Computed values

With rev-vdW-DF2, we obtain for CCHCH₂CHCCHCH₂CO* + O* -> CCHCH₂CHCCCH₂CO* + OH* on Ir (111) (remark: this method missed its lab check; the barrier may be too low, as DFT didn't follow the whole path) a barrier height from the separately adsorbed reactants of 1.37 eV.
With r2SCAN+rVV10, we obtain for a surface Mo atom (bonded to H, O and 10 Mo; 1.1 Å below the adsorbate-free surface's top heavy atom) beside reacted HCl (split into Cl (on Mo) and H (on Mo)) on Mo(110), with half a layer of O in threefold hollows (2×1) (coverage 0.89 per nm²) (remark: other products may be lower) a bonded Mo–H distance of 1.85 Å, a bonded Mo–O distance of 2.04 Å, a smallest bond length d(Mo–Mo) of 2.66 Å and a largest bond length d(Mo–Mo) of 3.19 Å.
Calculations on Cu at the coincidence boundary between Ru (0001) and WC-prototype TaN (0001) terminated by N (one solute atom per 1.01 nm², matched at 16:13 surface cells, rotated by 13.9°, TaN strained by 2.2% and 2.2%) with RPBE (remark: not checked against measurements; an idealized interface, with no sites tried inside the TaN) yield an E_seg at the most favorable segregation site, relative to a substitutional site in bulk Ru (negative if bound) of -0.84 eV.
With r2SCAN-D4//ωB97X-D3(BJ), we obtain for the gas-phase DEA pathway from CF₂ClCF₂Cl to F plus a CF₂ClCFCl⁻ ion consisting of weakly bound subunits (parent molecule: 1,2-dichlorotetrafluoroethane) (remark: not checked against measurements) a thermochemical threshold Eth(0 K) of 2.45 eV.
Calculations on a P substitutional on Al in gallium aluminum nitride (GaAl₇N₈) (Cm) (an ordered alloy, on the 4b site with 4 N neighbours at a mean 1.89 Å) with HSE (remark: the host's gap may be too narrow) yield a (2+/0) level relative to the valence band maximum of 3.94 eV, a (2+/0) level's depth below the conduction band minimum of 1.29 eV, a (0/2-) level relative to the valence band maximum of 4.69 eV and a (0/2-) level's depth below the conduction band minimum of 0.54 eV.
With HSE06 on r2SCAN+rVV10 geometries, we obtain for ZrO₂:Al,Sc (P21/c monoclinic), Al on 6.25% and Sc on 6.25% of cation sites, compensating vacancies on 3.12% of O sites (stress-free, one quasi-random Zr28Al2Sc2O62 cell) (remark: not checked against measurements) a calculated energy band gap (counting any defect levels) of 5.08 eV.
Calculations on the carbon-depositing step CHC* → CH* + C* on mixed nickel/silicon-terminated NiSi(111) with harmonic transition-state theory on RPBE//rev-vdW-DF2 (remark: the saddle has no imaginary mode on a rigid slab; the surface itself rearranges; the barrier may be too low, as DFT didn't follow the whole path) yield a log10 of the forward rate constant in s⁻¹ at 200 °C of -3.2, a log10 of the forward rate constant in s⁻¹ at 300 °C of -0.4 and a log10 of the forward rate constant in s⁻¹ at 400 °C of 1.7.
Calculations on the reaction O-H* + RuCpEt(CO)2 → O-RuEt(CO)2* + CpH (RuCpEt(CO)2 = dicarbonyl(cyclopentadienyl)(ethyl)ruthenium) on hydroxylated monoclinic ZrO2(-111), with 4.5 bridging OH per nm² (1.33 nm² cell, gas at 10 Pa) with transition-state theory on optB88-vdW//r2SCAN+rVV10 (remark: r2SCAN+rVV10 missed its lab check on sticking probabilities) yield an Arrhenius activation energy of the reaction from the adsorbed state at 250 °C of 1.02 eV, a log10 k_fwd (k_fwd in s⁻¹, adsorbed reactant) at 250 °C of 3.7, a log10(k_−1/s⁻¹) for the reverse step at 250 °C of 12.0 and a log10 γ (γ = reaction probability per collision) at 250 °C of -9.3.
With binary-encounter-Bethe (BEB) theory on Hartree-Fock orbitals with an ωB97M-V threshold, we obtain for gaseous Te(SH)2 (name: bis(sulfanyl)tellurium) (remark: not checked against measurements) a total electron ionization cross section at 10 eV of 0.345 Å², a total electron ionization cross section at 12 eV of 1.49 Å², a total electron ionization cross section at 15 eV of 3.63 Å², a total electron ionization cross section at 20 eV of 6.92 Å², a total electron ionization cross section at 30 eV of 10.7 Å² and a total electron ionization cross section at 50 eV of 13.0 Å².
Calculations on the reaction Hf(NMe2)4 → C8H23HfN4* + H* (by C-H scission; Hf(NMe2)4 = tetrakis(dimethylamido)hafnium) at a full inhibitor layer of N,N-dimethylaniline (bound by PhNMe2 → C8H10N* + ½ H2; 2.0 per nm²), less one molecule per cell, on clean W(110) (1.48 nm² cell) with optB88-vdW//r2SCAN+rVV10 (remark: not checked against measurements) yield a transition-state energy relative to the separated reactants of -0.35 eV, an activation energy from the adsorbed state of 0.57 eV, a transition-state destabilization by the inhibitor (positive if raised), inhibited minus uninhibited surface at their respective best sites of 2.57 eV and a reaction energy before product desorption, relative to the separated reactants of -1.50 eV.
With HSE06 on r2SCAN+rVV10 geometries, we obtain for rutile TiO₂ with 2 Ti replaced by La and 1 oxygen vacancy in a supercell of 16 formula units (lowest arrangement found, stress-free, space group P1) (remark: not checked against measurements; the rutile cell is partly reconstructed; the rutile cell can't hold a distortion that may lower it) a calculated energy band gap of 3.76 eV.
Calculations on an O atom (bonded to 2 In and 2 Zn; 3.76 Å from the defect) at an O vacancy (charge +2; the missing O was bonded to 2 In and 2 Zn; nearest metals Zn at 2.1 Å, In at 2.3 Å, In at 2.5 Å, Zn at 3.0 Å and Zn at 3.1 Å) in amorphous In-Zn mixed oxide with a molar In-to-Zn ratio of 1:1 with LAK on r2SCAN geometries (remark: such values missed their lab check; a learned potential made the glass) yield a C_Q(¹⁷O) of -2.15 MHz.
Calculations on Me2S adsorbed on hydroxylated α-Al2O3(0001), with 15.3 bridging OH per nm² (coverage 0.73 per nm², intact) with HSE06-D3//r2SCAN+rVV10 (remark: not checked against measurements) yield an adsorption energy (negative if bound) of -0.58 eV.
Calculations on the reaction C (adatom) + Si (top layer) → C (top layer) + Si (adatom) (incorporation of an adatom) on biaxially strained (−3.0%) clean Si(001)-(2×1) (2.22 nm² cell) with r2SCAN+rVV10 yield a mean length of the bonds between the carbon adatom and neighbouring substrate atoms of 1.81 Å and a mean bond length ⟨d(C–host)⟩ for C in the first surface layer of 1.83 Å.
Calculations on an O atom (bonded to 3 Ga; 3.80 Å from the defect) at interstitial H (charge +1; as a hydroxyl; nearest metals Ga at 2.4 Å, Ga at 2.6 Å, In at 2.7 Å, Ga at 2.9 Å and Ga at 3.6 Å) in amorphous In-Ga mixed oxide with a molar In-to-Ga ratio of 1:5 with LAK on r2SCAN geometries (remark: such values missed their lab check; a learned potential made the glass) yield a C_Q(¹⁷O) of 4.56 MHz.
Calculations on gaseous AlMe(CH2Ph) (name: (benzyl)(methyl)aluminium) with ωB97M-V//ωB97X-D3(BJ) (remark: not checked against measurements) yield an adiabatic EA of 1.25 eV.